Relaxed structures from a DFT study of W on Al's site in GaAlAs2 (P-4m2)

They can include metastable forms and reference structures, such as a clean host or a free molecule. Learned potentials proposed many of the starting structures, and made any amorphous part.

A periodic cell (Al11As24Ga12W, charge -1, net moment 2 μB), relaxed in DD-RSH-CAM:
48
Lattice="-4.0142 -8.0284 -5.6691 4.0142 -8.0284 5.6691 -8.0284 4.0142 5.6691" pbc="T T T"
W -2.133 -6.024 -2.906
Al -6.064 -6.02 -2.814
As -2.022 -12.018 -1.452
As -6.002 -8.024 -1.412
As -1.964 -7.981 -1.433
As -1.973 -4.06 -1.444
As -6.017 -4.011 -1.429
Ga -4.013 -12.039 0.007
Ga -8.024 -8.02 0.001
Ga -3.969 -8.029 0.009
Ga 0.008 -8.044 0.01
Ga -8.002 -3.987 0.03
Ga -3.981 -4 -0.011
Ga 0 -3.991 0.009
As -0.138 -14.044 1.365
As -0.005 -10.056 1.435
As -4.021 -10.042 1.443
As -8.02 -6.022 1.437
As -4.012 -6.006 1.429
As 0.012 -6.017 1.422
As -3.995 -2.003 1.44
As 0.015 -1.977 1.437
As -8.043 -2.013 1.504
Al 1.997 -10.074 2.834
Al -6.028 -10.041 2.844
Al -2.003 -10.042 2.838
Al -10.025 -5.98 2.839
Al -6.008 -6.021 2.841
Al -1.995 -6.015 2.826
Al 2.005 -6.018 2.834
Al -6.007 -2.005 2.838
Al -1.989 -1.987 2.84
As -6.005 -12.046 4.247
As -6.014 -8.03 4.24
As -1.995 -8.025 4.225
As 1.997 -8.047 4.217
As -6.011 -4.013 4.241
As -2.003 -4.006 4.234
As -6.021 -0.001 4.241
Ga -8.04 -8.011 5.641
Ga -3.992 -8.074 5.685
Ga 0.004 -8.033 5.673
Ga -4.01 -4.03 5.673
As -4.028 -6.041 7.095
As -0.031 -6.023 7.098
As -4.014 -2.009 7.09
Al -2.028 -6.022 8.51
Ga -4.02 -4.022 11.311

A periodic cell (Al11As24Ga12W, charge -1), relaxed in DD-RSH-CAM with forces of up to 0.14 eV/Å left:
48
Lattice="-4.0142 -8.0284 -5.6691 4.0142 -8.0284 5.6691 -8.0284 4.0142 5.6691" pbc="T T T"
Al -2.009 -10.02 -2.824
Al -6.015 -6.021 -2.838
W -2.027 -6.017 -2.846
As -2.013 -12.041 -1.439
As -6.015 -8.021 -1.42
As -2.009 -7.994 -1.439
As -6.012 -4.015 -1.432
As -2.004 -4.042 -1.437
Ga -4.012 -12.041 0.005
Ga -8.03 -8.022 0
Ga -3.991 -8.036 0.018
Ga -0.016 -8.049 0.004
Ga -8.016 -4.003 0.002
Ga -3.997 -4.001 0.012
Ga -0.011 -3.99 0
As 0.011 -14.058 1.431
As 0.003 -10.053 1.433
As -4.022 -10.046 1.446
As -8.033 -6.019 1.426
As -4.022 -6.013 1.434
As -0.002 -6.016 1.41
As -8.056 -2.009 1.449
As -4.014 -1.993 1.443
As 0.003 -1.995 1.431
Al -6.028 -10.042 2.846
Al -2 -10.04 2.837
Al 2.01 -10.048 2.842
Al -6.025 -6.018 2.837
Al -2 -6.01 2.82
Al 1.993 -6.019 2.828
Al -6.028 -2.002 2.835
Al -1.998 -1.995 2.843
As -6.024 -12.051 4.236
As -6.022 -8.024 4.23
As -2 -8.016 4.218
As 2.006 -8.028 4.228
As -6.026 -4.012 4.242
As -2.007 -4.011 4.24
As -6.026 0.004 4.239
Ga -8.031 -8.037 5.661
Ga -3.999 -8.048 5.664
Ga 0.001 -8.029 5.665
Ga 4.01 -8.031 5.661
Ga -4.019 -4.019 5.672
As -4.019 -6.03 7.087
As -0.002 -6.025 7.096
As -4.016 -2.007 7.096
Al -2.015 -6.021 8.501

A periodic cell (Al11As24Ga12W, net moment 3 μB), relaxed in DD-RSH-CAM:
48
Lattice="-4.0142 -8.0284 -5.6691 4.0142 -8.0284 5.6691 -8.0284 4.0142 5.6691" pbc="T T T"
W -2.082 -6.021 -2.928
Al -6.102 -6.019 -2.811
As -2.022 -12.027 -1.443
As -6.014 -8.032 -1.429
As -1.966 -8.003 -1.432
As -6.034 -4.005 -1.428
As -1.989 -4.04 -1.433
Ga -0.019 -12.014 -0.02
Ga -8.019 -8.029 0.004
Ga -3.999 -8.021 -0.008
Ga -8.024 -4.016 0.021
Ga -4.012 -4.011 -0.011
As -0.154 -14.035 1.394
As -4.021 -10.032 1.425
As -0.014 -10.04 1.432
As -8.006 -6.029 1.436
As -4.003 -6.014 1.42
As 0.007 -6.02 1.431
As -3.971 -2.01 1.424
As 0.02 -1.99 1.421
As -7.96 -2.015 1.481
Al -6.025 -10.036 2.837
Al -2.019 -10.03 2.838
Al 1.991 -10.05 2.828
Al -10.02 -6.004 2.823
Al -5.998 -6.027 2.843
Al -2.001 -6.019 2.835
Al -1.978 -2.003 2.833
Al -5.954 -2.011 2.855
As -6.022 -8.036 4.249
As -2.008 -8.026 4.242
As 1.992 -8.036 4.231
As -6.001 -4.021 4.244
As -2.006 -4.01 4.235
As -6.013 0 4.244
As -6.017 -12.036 4.252
Ga -4.011 -8.041 5.683
Ga -0.004 -8.03 5.678
Ga 4.002 -8.034 5.653
Ga -8.002 -4.015 5.678
Ga -4.003 -4.024 5.678
Ga -0.007 -4.011 5.672
Ga -8.015 0.003 5.674
As -4.027 -6.031 7.104
As -0.05 -6.019 7.094
As -4.015 -2.009 7.095
Al -2.031 -6.018 8.519
Al -6.019 -2.004 8.504
